Simulation summary

When Al on Zr's site next to Hf on Zr's site in monoclinic ZrO2 (P21/c) (charge 0, spin 1/2, about C1 symmetry, nucleus: Hf with 7 O at 2.04 to 2.27 Å, part of the defect, 5.68 Å from the atom with the most spin) is calculated with HSE06 (remark: a lower, rearranged state exists), the Voronoi atomic spin population ρ is 0.000 electrons. We ran r2SCAN on HSE06 geometries on a boron-for-silicon substitution next to a boron-for-silicon substitution in β-CSi (3C polytype, charge -1, spin 1/2, about Cs symmetry, nucleus: Si with 4 C at 1.88 to 1.90 Å, 4.92 Å from the atom with the most spin, mean of 2 alike) and found that its Voronoi atomic spin population ρ is 0.010 electrons. When a fluorine-for-oxygen substitution next to a lanthanum-for-zirconium substitution in ordered Hf0.5Zr0.5O2 (Pc) (polar orthorhombic phase, Hf and Zr in alternate (001) planes, charge +1, spin 1/2, on the O site with 2 Hf and 1 Zr at a mean 2.11 Å, about C1 symmetry, nucleus: Hf with 7 O at 2.01 to 2.33 Å, 2.09 Å from the atom with the most spin) is calculated with r2SCAN on HSE06 geometries (remark: a lower, rearranged state exists), the Voronoi atomic spin population ρ is -0.010 electrons. We ran DD-PBE0 on HSE06 geometries on a hafnium-for-lanthanum substitution next to a hafnium-for-lanthanum substitution in hexagonal La2O3 (P-3m1) (charge -1, spin 1/2, about C1 symmetry, nucleus: La with 7 O at 2.35 to 3.13 Å, 3.65 Å from the atom with the most spin) (remark: this charge is never the stable one; the cell is far too small for this state) and found that its Voronoi atomic spin population ρ is 0.131 electrons. We ran DD-PBE0 on HSE06 geometries on a sodium-for-indium substitution in zinc-blende InP (charge -1, spin 1/2, about C3v symmetry, nucleus: P with 4 In at 2.56 Å, 3.86 Å from the atom with the most spin, mean of 3 alike) and found that its Voronoi atomic spin population ρ is 0.052 electrons. When Re on Si's site in β-Si3N4 (P63/m) (charge +2, spin 1/2, about Cs symmetry, nucleus: Si with 4 N at 1.70 to 1.80 Å, 3.09 Å from the atom with the most spin, mean of 2 alike) is calculated with HSE06, the Voronoi atomic spin population ρ is 0.009 electrons, the s-orbital spin population in the atom's PAW sphere is 0.003 electrons, the spin-up minus spin-down p occupation in the atom's PAW sphere is 0.004 electrons and the d-orbital spin population in the atom's PAW sphere is 0.002 electrons. When Ca on Hf's site next to F on O's site in monoclinic HfO2 (P21/c) (charge 0, spin 1/2, on the O site with 3 Hf at a mean 2.08 Å, about C1 symmetry, nucleus: F with 2 Hf at 2.09 to 2.22 Å and 1 Ca at 2.23 Å, part of the defect, 2.94 Å from the atom with the most spin) is calculated with PBEsol on HSE06 geometries (remark: this charge is never the stable one), the Voronoi atomic spin population ρ is 0.001 electrons. We ran DD-PBE0 on HSE06 geometries on Co on Ge's site in diamond-cubic Ge (Fd-3m) (at the measured lattice, charge 0, spin 1/2, about C3v symmetry, nucleus: Ge with 1 Co at 2.35 Å and 3 Ge at 2.45 Å, 2.35 Å from the atom with the most spin) (remark: may be spin-contaminated) and found that its Voronoi atomic spin population ρ is 0.040 electrons.